First-principles data

binary-encounter-Bethe (BEB) theory on G0W0 levels//ωB97X-D3(BJ) run on gaseous Si(GeH3)Cl3, name: trichloro(germyl)silane (remark: this method missed its lab check) finished: peak total electron-impact ionization cross section = 17.6 Å²
r²SCAN with semicore states run on amorphous InGaO_x (In/Ga = 1/2), In atom (bonded to 5 O at 2.05 to 2.22 Å), defect-free, quenched sample 4 (remark: such values missed their lab check, which had only other elements; a learned potential made the glass) finished: quadrupole coupling C_Q of ¹¹⁵In = -201 MHz
HSE06 on r²SCAN geometries run on amorphous mixed oxide of indium, gallium and zinc in the atomic proportions 2:3:1, In atom (bonded to 6 O; to 5 O without the defect; 2.74 Å from the defect) at interstitial H (charge -1; as a hydroxyl; nearest metals In at 2.6 Å, Ga at 2.6 Å, In at 2.7 Å, Ga at 2.8 Å and In at 2.8 Å) (remark: such values missed their lab check, which had only other elements; a learned potential made the glass; metals trap two of the electrons, and in HSE06 such forms are almost never as stable as charge +1; includes a lasting rearrangement of the glass) finished: quadrupole coupling C_Q of ¹¹⁵In = 226 MHz
B3LYP-D4/C-PCM with no outer waters run on [Ba(C2H4NO2)(OH)(H2O)6] in water, distorted dodecahedral, singlet, ligand bound by 1 carboxyl O; ligand, in any protonation state: glycinate finished: O-H bond length of the most positive H = 0.970 Å, zero-point energy = 581.9 kJ/mol, coordination number of Ba = 8
LAK on r²SCAN geometries run on amorphous GaZnO_x (Ga/Zn = 5/1), Ga atom (bonded to 6 O at 1.89 to 2.13 Å), defect-free, quenched sample 7 (remark: such values missed their lab check; a learned potential made the glass) finished: quadrupole coupling C_Q of ⁷¹Ga = -22.6 MHz
r²SCAN+rVV10 run on hydroxylated α-cristobalite SiO2(101) (single silanols, 4.9 OH/nm²), band of the O-H stretch of hydrogen-bonded OH bonded to Si (one mode per cell) at the reacting site after the step O-SiMe3* + ZrCl4 → O-ZrCl3* + SiMe3Cl (earlier: SiMe3(NMe2) binds at O-H and loses NMe2 as HNMe2), 1.6 nm² cell (remark: such values missed their lab check in r2SCAN+rVV10; the product may have lower forms) finished: harmonic wavenumber = 3623 cm-1, harmonic wavenumber with D in place of H = 2640 cm-1
HSE06 + a hydrogenic model with r²SCAN's band mass run on rhombohedral antimony telluride in No. 166, substitutional Cd on the Sb site (Cd_Sb) (remark: an unsure finite-size correction; spin-orbit coupling matters here, and is left out; this method missed its lab check) finished: transition level above valence band (0/-1) = 0.00 eV, transition level below conduction band (0/-1) = 0.47 eV
r2SCAN meta-GGA run on Zr at the Ir(111)/TiN(111) coincidence interface with Ti-terminated TiN, one solute atom per 1.02 nm², matched at 16:13 surface cells, rotated by 13.9°, TiN strained by 0.8% and 0.8% (remark: not checked against measurements; an idealized interface, with no sites tried inside the TiN) finished: segregation energy from a substitutional site in bulk Ir (negative if bound) (most stable site) = 0.02 eV
optB88-vdW//rev-vdW-DF2 run on HCOOH(ad) on an Ir(211) slab preloaded with 1.6 C5H4Et groups per nm², 1.82 nm² cell (remark: the same calculation in rev-vdW-DF2 missed its lab check on clean surfaces; the clean surface's cell may differ in width) finished: change in adsorption energy from the clean surface (positive if weaker) = 0.00 eV
B2GP-PLYP-D3(BJ)//ωB97X-D3(BJ) run on gas-phase dissociative electron attachment e⁻ + TiCl3(hmds) → TiCl2(hmds) + Cl⁻, hmds: bis(trimethylsilyl)amido (remark: not checked against measurements) finished: thermochemical threshold energy at 0 K = 0.66 eV
r2SCAN meta-GGA run on InGaZnO4 (R3m) doped with sulfur to 7.7×10²⁰ atoms/cm³ (1.56% of the oxygen sites), crystal with Ga and Zn in separate layers, periodic array of neutral dopants, site beside 1 Ga and 3 Zn, at the undoped r2SCAN lattice, site symmetry 3m, no spin-orbit coupling (remark: not checked against measurements; another form is close in energy, and other methods may prefer it) finished: shift on doping of the lowest level into which the valence band edge splits = -0.170 eV, spectral weight of the lowest level into which the valence band edge splits = 43 %, shift on doping of the second-lowest level into which the valence band edge splits = 0.205 eV, spectral weight of the second-lowest level into which the valence band edge splits = 50 %
PBEsol ΔSCF on r²SCAN+rVV10 geometries run on hydroxyl-covered α-Al2O3(1-102) bearing 4.1 bridging and 4.1 terminal OH per nm², surface Al atom (bonded to 5 O, and to C of the adsorbate; 1.6 Å below the adsorbate-free surface's top heavy atom) beside reacted AlMe3 (split into C2H6Al (on Al and O) and CH3 (on Al)), coverage 0.82 per nm² (remark: its lab check passed, but had no case like this; its calibration, in a metal, may not carry over; other products may be lower) finished: core-level Al 2p3/2 binding energy (from the vacuum level of the adsorbate-free surface, calibrated to one measured line) = 78.98 eV
r2SCAN meta-GGA run on amorphous In-Ga-Zn oxide (In:Ga:Zn = 3:1:1), In atom (bonded to 6 O; 3.88 Å from the defect) at an O vacancy with one H 3.9 Å away (charge +1; as H on metal; the missing O was bonded to 1 In and 3 Zn; the metals nearest to the vacant site are Zn at 2.0 Å, Zn at 2.1 Å, Zn at 2.4 Å, In at 2.5 Å and In at 3.0 Å) (remark: such values missed their lab check, which had only other elements; a learned potential made the glass; the sign means little, as η is near 1) finished: quadrupole coupling C_Q of ¹¹⁵In = -180 MHz, field-gradient asymmetry η = 0.94
r²SCAN on HSE06 geometries run on 3C-SiC in F-43m, Mn on Si's site, 3C polytype, charge -2, spin 5/2, about Td symmetry, nucleus: Mn with 4 C at 2.06 Å, part of the defect and with the most spin finished: net spin on the atom (in its Voronoi cell) = 3.969 electrons
ωB97M-V/C-PCM//B3LYP-D4 run on Si–O bond cleavage in SiF3-OSi(OH)3 (a cluster model of SiO2) by OH⁻ in aqueous solution, no further explicit waters, etchant at 1 mol/L, associative path (remark: this method missed its lab check; with so few waters the separated reactants lie too high, so the etchant seems too reactive) finished: Gibbs energy of the reactant complex relative to the separated reactants (25 °C) = -84.2 kJ/mol, Gibbs energy of the first transition state relative to the separated reactants (Si-O forms and H transfer, 25 °C) = -80.6 kJ/mol, Gibbs energy of the intermediate relative to the separated reactants (adduct, 25 °C) = -163.5 kJ/mol, Gibbs energy of the second transition state relative to the separated reactants (Si-O breaks and H transfer, 25 °C) = -72.2 kJ/mol, Gibbs energy of the product complex relative to the separated reactants (25 °C) = -118.3 kJ/mol
r²SCAN+rVV10 run on bare Ta(110), C atom (in C14H17Ru; bonded to H, 2 C and Ru; one of 4 alike) of reacted Ru(EtCp)2 (split into C14H17Ru (on Ta) and H (on Ta)), coverage 0.81 per nm² (remark: other products may be lower) finished: bond length C-H = 1.08 Å, shortest bond length C-C = 1.40 Å, longest bond length C-C = 1.42 Å, bond length C-Ru = 2.43 Å, height above the adsorbate-free surface's top heavy atom = 4.3 Å
rev-vdW-DF2 run on (111) face of bare silver, ordered monolayer of the amine C4H11N (R-NH2 → RNH2*, R = butyl), 3.97 molecules per nm², 2 per cell (remark: this kind of calculation missed its lab check; such changes were mostly too negative; not every molecule is bonded to the surface) finished: change in work function on coating = -1.57 eV
rev-vdW-DF2 run on SiHI2 adsorbed on a silicon-terminated Mo3Si(110) slab precovered with 17.7 molybdenum atoms per nm², 1.35 nm² cell (remark: an adsorbed state may be short-lived) finished: shortest bond from adsorbate I to surface Mo = 2.82 Å, shortest bond from adsorbate Si to surface Mo = 2.50 Å, I-Si bond length within the adsorbate = 2.65 Å, Si-H bond length within the adsorbate = 1.50 Å
PBE0-D3(BJ) on r²SCAN+rVV10 geometries run on amorphous SiO2 with one OH group to six Si (modelled as Si36O75H6), reaction Si-OH + HBr → Si-Br + H2O of one molecule with one Si-OH bond, at one 1.61 Å bond picked as typical, with the attacked Si bonded to 4 O, and the leaving O to 1 H and 1 Si at an angle of 121° to the bond (remark: the glass is a bond-switching model; the highest of 2 saddles; a higher saddle may lie on the way) finished: calculated gap of the cell at Γ (at the transition state) = 6.83 eV
GGA-PBEsol run on cobalt (Co) in No. 194, in uniaxial strain normal to (11-20), lateral lattice held (remark: past the first instability in PBEsol) finished: volume change (at 30% tensile strain) = 30.0 %, volume change (at 33% tensile strain) = 33.0 %, volume change (at 36% tensile strain) = 36.0 %, volume change (at 39% tensile strain) = 39.0 %, volume change (at 42% tensile strain) = 42.0 %, volume change (at 45% tensile strain) = 45.0 %
rev-vdW-DF2//r²SCAN+rVV10 run on fluorinated In2O3(111) surface of the bixbyite phase at a F coverage of 3.4 nm⁻², ligand transfer F* + AlCl(CH3)2 → CH3* + AlFCl(CH3), which hands CH3 to a top In atom (originally bonded to 3 O and 3 F; already with 1 CH3 in place of as many F), 1.78 nm² cell (remark: not checked against measurements; the reagent may bind far more strongly at the surface's O) finished: adsorption energy before reaction (negative if bound) = -2.04 eV
ωB97X-D3(BJ) run on reactant-side complex (gas-phase insertion, W(CH3)6 + SiH2 → W(SiH2CH3)(CH3)5), singlet finished: W-C distance (bond that the reaction breaks) = 2.20 Å, W-C Mayer bond order (bond that the reaction breaks) = 0.93, W-Si distance (bond that the reaction forms) = 4.58 Å, W-Si Mayer bond order (bond that the reaction forms) = 0.05, Si-C distance (bond that the reaction forms) = 2.51 Å, Si-C Mayer bond order (bond that the reaction forms) = 0.29
r²SCAN on HSE06 geometries run on gallium arsenide (GaAs), complex formed by H at an interstitial site and substitutional Mg on the Ga site (H_i–Mg_Ga), charge -1, spin 1/2, about Cs symmetry, nucleus: As with 4 Ga at 2.44 to 2.46 Å, 5.73 Å from the atom with the most spin (remark: this charge is never the stable one; not fully relaxed; the isotropic part lacks core polarization; in a test radical the isotropic part was over 25% off the all-electron value) finished: isotropic ⁷⁵As hyperfine coupling a = 216 MHz, axial ⁷⁵As hyperfine coupling b (A∥ = a + 2b) = 16.3 MHz
r²SCAN+rVV10//rev-vdW-DF2 run on C2 adsorbed on Rh(111) precovered with 3.0 CHC per nm², 1.01 nm² cell (remark: the same calculation in rev-vdW-DF2 missed its lab check on clean surfaces; the slab's lower magnetic state isn't used) finished: formation energy (against CH4(g) and H2(g)) = 4.02 eV, change in adsorption energy from the clean surface (positive if weaker) = 0.32 eV